We ran MACE-MPA-0 (machine-learned potential) on TeSO4 [Ima2] and found that its volume per atom is 16.0 Å^3/atom.

We ran r²SCAN on the (0 1 0) surface of InGa3N2As2 [Cm] (7.2 Å thick layer) and found that its mean nearest-neighbour distance is 2.076 Å, its geometric slab thickness excluding atomic radii is 6.842 Å and its closest atom–atom distance is 1.879 Å.

We ran r2SCAN+rVV10 on a neutral F interstitial in B4P3Sb [Amm2] (64-atom cell, from the pure elements) and found that its energy of formation is 0.69 eV.

When the (0 1 0) surface of In2TiF6 [C2/m] (15.0 Å thick layer) is calculated with HSEsol, the ionisation energy is 6.57 eV.

When an arsenic atom occupying a tellurium lattice site (next to 1 Cd and 3 Zn) in CdZnTe2 [P3m1] (1 out of 18) is calculated with r²SCAN, the length of lattice vector a is 4.429 Å, the c-axis lattice parameter is 7.378 Å, the average bond length at the dopant site (4 nearest neighbors) is 2.474 Å and the atomic volume change ΔΩ/Ω0 is -1.601 %.

We ran BLYP on a neutral selenium antisite on the bismuth site in GeBi2Se4 [R-3m] (+0.8% biaxial strain in the (0001) plane of the ordered structure, 28-atom supercell) and found that its near-Fermi-level density of states (DOS, window half-width ≈ 0.4 eV) is 0.429 states/eV per atom.

We ran r2SCAN+D4 on a neutral vacancy on the bromine sublattice (next to 1 Ca and 2 Hg) in Ca2HgBr6 [C2/m] (relative to the pure elements, supercell of 27 atoms) (remark: doubtful: it includes the strain energy of another functional's geometry) and found that its energy of formation is 2.73 eV.

When a neutral phosphorus antisite on the aluminum site (site 2 of 2) in InGa2Al3P6 [P-4m2] (calculated in a cell of 24 atoms) is calculated with r2SCAN+D3(BJ)-ATM, the calculated maximum gap around the Fermi energy is 0.619 eV and the calculated highest occupied to lowest unoccupied eigenvalue gap is 0.000 eV.

When LiPoO2Br [P21/m] is calculated with HSE, the calculated electronic band gap is 4.31 eV.

We ran rVV10 on a sheet of AsNbO4 [P-1] (N = 2 layers) and found that its effective mass of electrons is 3.11 mₑ.

When the (110) surface of NbRhSb [F-43m] (6.5 Å film) is calculated with HSE, the calculated electronic band gap is 0.00 eV.

We ran r2SCAN+SOC on the (11-20) surface of Ba2AgCu [R3m] (9.2 Å thick layer) and found that its vacuum work function is 2.51 eV.